First-principles data

(101) surface of α-cristobalite SiO2 with 4.9 Q³ silanols/nm², band of the bend of OH bonded to Si (mixed with the Si-O stretch of OH bonded to Si; motion of the slab's own bonds; 2 modes per cell) at the reacting site before the step O-H* + SiMe2(NMe2)2 → O-SiMe(NMe2)2* + CH4, cell area 1.6 nm²
functional: PBEsol
remark: such values missed their lab check in r2SCAN+rVV10
intensity-weighted band centre (harmonic): 991 cm⁻¹

ZrC (Fm-3m), Co migration by the interstitial mechanism
functional: RPBE on r²SCAN geometries
remark: not checked against measurements
3D migration barrier: 0.61 eV
transition-state solution energy of Co, highest saddle, vs. elemental bulk Co: 5.67 eV

hexagonal boron nitride, nearest-neighbor Mg_B–Mg_B pair, using measured cell parameters, net charge 0
functional: r2SCAN
QTAIM charge of a single N atom 1.3 Å away from the defect centre: -1.44 e
QTAIM charge of a single N atom 1.8 Å away from the defect centre: -2.25 e
QTAIM charge of a single N atom 2.2 Å away from the defect centre: -2.19 e
QTAIM charge of a single B atom 2.3 Å away from the defect centre: 2.19 e
QTAIM charge of a single B atom 2.4 Å away from the defect centre: 2.16 e
QTAIM charge of a single N atom 2.4 Å away from the defect centre: -2.20 e

a-InGaZnO (In:Ga:Zn = 1:1:2), Zn atom (bonded to 3 O; 3.62 Å from the defect) at an O vacancy holding one H (charge +1; as H on metal; the missing O was bonded to 2 Ga and 1 Zn; nearest metals Ga at 1.7 Å, Zn at 2.1 Å, Ga at 2.4 Å, Zn at 3.5 Å and Zn at 3.6 Å)
functional: r2SCAN
remark: such values missed their lab check; a learned potential made the glass
⁶⁷Zn quadrupolar coupling constant C_Q: 53.6 MHz
asymmetry parameter of the nuclear quadrupole interaction: 0.15

one F atom replacing one O atom in amorphous In-Ga oxide (In:Ga atomic ratio 1:1), on a threefold-coordinated O site with In neighbors at 2.05, 2.06 and 2.09 Å in the pristine host
functional: r2SCAN
remark: a learned potential made the glass; not checked against measurements; one site in one model
Fermi level, counted upwards from the conduction band minimum, at which the ion takes two electrons and parts into a neutral O vacancy and a distant ion (charge +1): 0.57 eV

amorphous In-Zn-O with In:Zn = 1:1, O atom (neighbours Zn at 1.93 Å (which has 3 O), In at 2.19 Å (6 O), In at 2.20 Å (6 O), In at 2.32 Å (5 O); 2.56 Å from the defect) at an O vacancy (charge +2; the missing O was bonded to 2 In and 2 Zn; nearest metals Zn at 2.4 Å, In at 2.5 Å, Zn at 2.7 Å, In at 2.8 Å and Zn at 2.9 Å)
functional: LAK on r²SCAN geometries
remark: such values missed their lab check; a learned potential made the glass
C_Q (e²qQ/h) of ¹⁷O: 2.40 MHz
asymmetry parameter of the nuclear quadrupole interaction: 0.30

GaMe3 adsorbed on diamond(111), with one H on each top C atom, molecularly adsorbed at 1.14 per nm²
functional: rev-vdW-DF2//r²SCAN+rVV10
remark: not checked against measurements
adsorption energy, negative when adsorption is favourable: -0.38 eV

initially bare Ru(10-10), after adsorbing 26.2 H per nm², 0.92 nm² cell
functional: rev-vdW-DF2//r²SCAN+rVV10
remark: r2SCAN+rVV10 missed its lab check on level shifts; r2SCAN+rVV10's magnetism here may be an artefact
work function (WF): 5.02 eV
ΔΦ relative to the unmodified surface: 0.00 eV